Calculated properties

## FePTe in P2₁/c
PBEsol+DMFT results
calculated band gap: 0.67 eV